compound & case & theory & remark & energy of the electron-impact ionisation cross-section maximum [eV] \\
\hline
gaseous GaEtCl & name: chloro(ethyl)gallium & binary-encounter-Bethe (BEB) theory on G0W0 levels//ωB97X-D3(BJ) & not checked against measurements & 70 \\
gaseous Si(GeH3)(NMe2)3 & name: tris(dimethylamino)(germyl)silane & binary-encounter-Bethe (BEB) theory on G0W0 levels//ωB97X-D3(BJ) & not checked against measurements & 70 \\
gaseous Al(OiPr)3 & name: triisopropoxoaluminium & binary-encounter-Bethe (BEB) theory on G0W0 levels//ωB97X-D3(BJ) & not checked against measurements & 76 \\